DFT results

DFT-LDA gives GaBNSb in R3m a near-Fermi-level density of states (DOS, window half-width ≈ 0.2 eV) of 0.130 states/eV per atom.
r2SCAN+SOC gives the (010) face of TiWAl4 in Amm2 (5.8 Å thick layer) a near-Fermi-level density of states (DOS, window half-width ≈ 0.2 eV) of 0.734 states/eV per atom.
DFT-LDA gives a (10-10)-oriented film of CdO (t ≈ 12 Å, outermost Cd atoms replaced with Cu) a near-Fermi-level density of states (DOS, window half-width ≈ 0.2 eV) of 0.372 states/eV per atom, a spin polarization P close to the Fermi level of -9.92 % and a maximum local spin moment of 0.254 Bohr magnetons.
GGA-PBE predicts that the (11-20) surface of TaVC2 in R-3m (7.7 Å film) has a near-Fermi-level density of states (DOS, window half-width ≈ 0.2 eV) of 0.639 states/eV per atom.
PW91 gives Ge4Si3C in P3m1 (remark: doubtful) a near-Fermi-level density of states (DOS, window half-width ≈ 0.2 eV) of 0.062 states/eV per atom.
GGA-PBE gives the (100) face of NbTiO4 in I-4m2 (5.9 Å thick layer) a near-Fermi-level density of states (DOS, window half-width ≈ 0.2 eV) of 0.370 states/eV per atom and a maximum local spin moment of 0.002 Bohr magnetons.
GGA-PBEsol predicts that the (100) surface of ZrTa4C5 in C2/m (13.7 Å film) has a near-Fermi-level density of states (DOS, window half-width ≈ 0.2 eV) of 0.334 states/eV per atom.
WC predicts that the (111) face of Cu3Ni in Pm-3m (4.1 Å thick layer) (remark: doubtful) has a near-Fermi-level density of states (DOS, window half-width ≈ 0.2 eV) of 0.675 states/eV per atom.
r2SCAN meta-GGA gives the (110) face of rocksalt LaSb in Fm-3m (6.8 Å thick layer) a near-Fermi-level density of states (DOS, window half-width ≈ 0.2 eV) of 0.452 states/eV per atom.
GGA-PBE predicts that a (100)-oriented film of AlSb (around 14 Å in thickness) (remark: doubtful) has a near-Fermi-level density of states (DOS, window half-width ≈ 0.2 eV) of 0.406 states/eV per atom.
r2SCAN meta-GGA predicts that C40 VSi2 has a near-Fermi-level density of states (DOS, window half-width ≈ 0.2 eV) of 0.549 states/eV per atom.
GGA-PBEsol gives the (110) surface of CoNi in P4/mmm (6.9 Å film) a near-Fermi-level density of states (DOS, window half-width ≈ 0.2 eV) of 1.355 states/eV per atom, a spin polarization P close to the Fermi level of -76.07 % and a maximum local spin moment of 1.903 Bohr magnetons.